When huntite-type YAl3(BO3)4 is calculated with r²SCAN, the magnetic moment is 0.00 μ_B/atom. We ran r2SCAN+rVV10 on orthorhombic CsPbCl3 [Pnma] and found that its density is 4.29 g cm⁻³, its ΔE vs. competing phases is 10 meV per atom and its atomisation energy per atom is 3.39 eV per atom. Experimentally, it has a density of 4.24 g/cm³ (orthorhombic, 298 K). We ran GGA-PBEsol on cubic RhH2 [Fm-3m, #225] and found that its ΔEf is -0.07 eV per atom. We ran rev-vdW-DF2 on rhombohedral CsICl2 [R-3m, #166] and found that its calculated band-gap energy is 2.04 eV.